crystal & space group & case & functional & shortest S–Bi separation, defect charge 0 [angstrom] & S off-site displacement, q = 0 [angstrom] \\
\hline
rhombohedral Bi2Te3 & R-3m & S on Te's site, on the 6c site with 3 Bi + 2 Te neighbours at a mean 3.36 Å & r2SCAN+rVV10 & 2.77 & 0.44 \\